First-principles data

r²SCAN on HSE06 geometries run on c-Si, substitutional Se next to the H interstitial, charge 0, spin 1/2, about C3v symmetry, nucleus: Si with 4 Si at 2.35 to 2.36 Å, 3.76 Å from the atom with the most spin, mean of 6 alike (remark: the cell is far too small for this state; the isotropic part lacks core polarization) finished: isotropic ²⁹Si hyperfine coupling a = -20.3 MHz, axial ²⁹Si hyperfine coupling b (A∥ = a + 2b) = -1.03 MHz